With PET-OMAD-S (machine-learned potential), we obtain for Sb3Al5N7P in P3m1 a lowest zone-center optical phonon frequency (negative if imaginary) of -45.40 1/cm.

With rVV10, we obtain for C2H9N11O8 in C2/c (at 1.5 GPa) a lowest zone-center optical phonon frequency (negative if imaginary) of 32.39 1/cm.

With PET-OMat-S (machine-learned potential), we obtain for Al4Ga3NiCa2 in P-4m2 a lowest zone-center optical phonon frequency (negative if imaginary) of 34.34 1/cm.

Calculations on C2H12F6N6Ti in C2/m with HSE06+D3(BJ) yield a lowest zone-center optical phonon frequency (negative if imaginary) of 51.34 1/cm.

With PET-OMat-S (machine-learned potential), we obtain for Fe3RhTa4 in P4/mmm a lowest zone-center optical phonon frequency (negative if imaginary) of 91.35 1/cm.

Calculations on α-NbO2 in I41/a with PET-MAD-S 1.6 (machine-learned potential) yield a lowest zone-center optical phonon frequency (negative if imaginary) of 57.31 1/cm.

Calculations on Cs2PuO2Br4 in C2/m with SevenNet-0 (machine-learned potential) yield a lowest zone-center optical phonon frequency (negative if imaginary) of 25.53 1/cm.

With PBEsol, we obtain for AlSrGe in P-6m2 a lowest zone-center optical phonon frequency (negative if imaginary) of 51.72 1/cm.

Calculations on C10H6N4O4 in Fmmm (1.5 GPa) with rVV10 yield a lowest zone-center optical phonon frequency (negative if imaginary) of 87.91 1/cm.

With LDA, we obtain for Mg3SeTe2 in I-4m2 a lowest zone-center optical phonon frequency (negative if imaginary) of 44.60 1/cm.

With rigid-ion Morse (force field), we obtain for TiCa4SiO8 in Cmmm a lowest zone-center optical phonon frequency (negative if imaginary) of -61.67 1/cm.

Calculations on SnHgAg2S2Te2 in C2 with PET-MAD-S 1.6 (machine-learned potential) yield a lowest zone-center optical phonon frequency (negative if imaginary) of 25.20 1/cm.

Calculations on an atomically thin sheet of PbFI (+2% in-plane uniaxial strain perpendicular to the shortest lattice vector) with HSE06 yield a lowest zone-center optical phonon frequency (negative if imaginary) of 21.29 1/cm.

Calculations on ZrScZn4 in P63mc with PBEsol yield a lowest zone-center optical phonon frequency (negative if imaginary) of 76.23 1/cm.

With EAM (force field), we obtain for FeCo3Ni2 in Amm2 a lowest zone-center optical phonon frequency (negative if imaginary) of 101.0 1/cm.

With PBEsol, we obtain for Sn4InCo2Au in P-3m1 a lowest zone-center optical phonon frequency (negative if imaginary) of 59.54 1/cm.

With MACE-MPA-0 (machine-learned potential), we obtain for MnNi3Lu2Ge4 in P-4m2 a lowest zone-center optical phonon frequency (negative if imaginary) of 62.03 1/cm.

Calculations on AlGa6La in P4/mmm with PET-OMat-S (machine-learned potential) yield a lowest zone-center optical phonon frequency (negative if imaginary) of 13.66 1/cm.

With HSE06, we obtain for Bi4As3Se in Pm a lowest zone-center optical phonon frequency (negative if imaginary) of 32.82 1/cm.

With PBEsol, we obtain for In4AuPd2 in C2/m a lowest zone-center optical phonon frequency (negative if imaginary) of 65.45 1/cm.

With SevenNet-0 (machine-learned potential), we obtain for Co8Ta in I4/mmm a lowest zone-center optical phonon frequency (negative if imaginary) of 106.2 1/cm.

With PET-MAD-S 1.6 (machine-learned potential), we obtain for AgTlGeF6 in F-43m a lowest zone-center optical phonon frequency (negative if imaginary) of 24.00 1/cm.

Calculations on CdZn2CuMg3Si2 in Amm2 with PET-MAD-S 1.6 (machine-learned potential) yield a lowest zone-center optical phonon frequency (negative if imaginary) of 88.69 1/cm.

With MACE-MPA-0 (machine-learned potential), we obtain for MoTi3CN in Amm2 a lowest zone-center optical phonon frequency (negative if imaginary) of 87.74 1/cm.

Calculations on MgCu5 in P-62m with MACE-MPA-0 (machine-learned potential) yield a lowest zone-center optical phonon frequency (negative if imaginary) of 107.5 1/cm.

With PET-MAD-S 1.6 (machine-learned potential), we obtain for Zn3AuSr4 in Pmm2 a lowest zone-center optical phonon frequency (negative if imaginary) of 46.06 1/cm.

Calculations on Cd3Al2O6 in R3m with MACE-MPA-0 (machine-learned potential) yield a lowest zone-center optical phonon frequency (negative if imaginary) of 22.03 1/cm.

With SevenNet-0 (machine-learned potential), we obtain for AlAu3Sr2Ge4 in P-4m2 a lowest zone-center optical phonon frequency (negative if imaginary) of -44.74 1/cm.

Calculations on Ga5InAu2Sr2 in C2 with PET-OMat-S (machine-learned potential) yield a lowest zone-center optical phonon frequency (negative if imaginary) of 41.12 1/cm.

With SevenNet-l3i5 (machine-learned potential), we obtain for Mg3Au4Co in I4/mmm a lowest zone-center optical phonon frequency (negative if imaginary) of 28.41 1/cm.

With WC, we obtain for CuVF6 in R-3 a lowest zone-center optical phonon frequency (negative if imaginary) of 107.3 1/cm.

With PET-OMat-S (machine-learned potential), we obtain for Ca6Fe2O in Fm-3m a lowest zone-center optical phonon frequency (negative if imaginary) of -33.53 1/cm.